{"compound": "Nb₃N₄", "space_group": "#38", "method": "DFT (PBEsol)", "net magnetic moment [μB per atom]": 0.00}